GaIn2Sc2N5 (C2/m), (100) slab, 13.8 Å film by BLYP (remark: doubtful: it includes the strain energy of another functional's geometry) => surface formation energy 1.93 J/m²
Sc2As (P-62m), (10-10) surface, 6.3 Å film by PET-MAD-S 1.6 (machine-learned potential) => surface formation energy 1.21 J/m²
NiIrY2 (P2_1/m), (010) slab, 6.1 Å film by PET-OMat-S (machine-learned potential) => surface formation energy 1.29 J/m²
Al2In3N2P3 (Imm2), (010) slab, 3.8 Å film by GGA-PBEsol => surface formation energy 0.74 J/m²
Zn3NiY (P2_1/m), (010) slab, 6.0 Å film by r²SCAN => surface formation energy 1.30 J/m²
SnCaLi (P-6m2), (11-20) slab, 4.9 Å film by r²SCAN => surface formation energy 0.74 J/m²
InV4C2As (P-6m2), (11-20) slab, 4.5 Å film by r²SCAN => surface formation energy 2.22 J/m²
D019 InTi3, (10-10) slab, 10.1 Å film by HSE (remark: doubtful: it includes the strain energy of another functional's geometry) => surface formation energy 1.90 J/m²
InAgTi (P6_3/mmc), (11-20) slab, 9.3 Å film by GGA-PBEsol => surface formation energy 1.25 J/m²
Ni4Ru (Immm), (001) slab, 12.4 Å film by SevenNet-0 (machine-learned potential) => surface formation energy 2.14 J/m²
Ag3Al5 (Cm), (010) surface, 5.8 Å film by DFT-LDA (remark: doubtful: it includes the strain energy of another functional's geometry) => surface formation energy 1.14 J/m²
AlCo2U2 (P4/mbm), (100) slab, 7.0 Å film by GGA-PBEsol => surface formation energy 2.37 J/m²
Ta3In (P4/mmm), (110) surface, 4.8 Å film by DFT-LDA (remark: doubtful: it includes the strain energy of another functional's geometry) => surface formation energy 2.13 J/m²
AlZnNO (Pca2_1), (100) slab, 5.5 Å film by GGA-PBEsol => surface formation energy 1.40 J/m²
Pd7Cu4Ga (P-3m1), (10-10) surface, 11.0 Å film by GAM (remark: doubtful: it includes the strain energy of another functional's geometry) => surface formation energy 1.32 J/m²
Ti4NO (I4_1md), (100) slab, 10.4 Å film by SevenNet-0 (machine-learned potential) => surface formation energy 1.84 J/m²